Simulation summary

a free-standing (112) film of 6 cation layers cut from anatase (I41/amd) TiO2, with 4 H2O taken up on each face per 29 Å² cell | PBEsol on r²SCAN+rVV10 geometries (remark: not checked against measurements; these methods wrongly put other TiO2 phases below rutile) | E_rel (refs. bulk P42/mnm rutile and free H2O, 0 K): -373.3 meV per cation | E_bulk(parent crystal) − E_bulk(rutile, P42/mnm): -63.4 meV per cation